{"formula": "orthorhombic Sb2WO6", "sg": "Aea2, no. 41", "case": "+4.5% biaxial strain in the (010) plane, other dimensions held", "xc": "MACE-MPA-0 (machine-learned potential)", "remark": "doubtful: it relaxed to a cell whose proportions differ from the given one's by over 8%", "strain energy per atom [meV/atom]": 49.31, "mean in-plane stress σ_∥ (positive = tensile) [GPa]": 1.898}
{"formula": "trigonal GaBP2", "sg": "P3m1, no. 156", "case": "+0.5% biaxial strain in the (0001) plane", "xc": "PBEsol", "strain energy per atom [meV/atom]": 0.599, "mean in-plane stress σ_∥ (positive = tensile) [GPa]": 1.247}
{"formula": "rhombohedral RhCo", "sg": "R-3m, no. 166", "case": "+1.6% uniaxial strain along [0001]", "xc": "MACE-MPA-0 (machine-learned potential)", "strain energy per atom [meV/atom]": 3.524, "uniaxial normal stress (compression negative) [GPa]": 5.402}
{"formula": "monoclinic HfZrCl8", "sg": "P2, no. 3", "case": "+0.75% biaxial strain in the (001) plane", "xc": "r2SCAN+D3(BJ)", "strain energy per atom [meV/atom]": 0.097, "mean in-plane stress σ_∥ (positive = tensile) [GPa]": 0.276}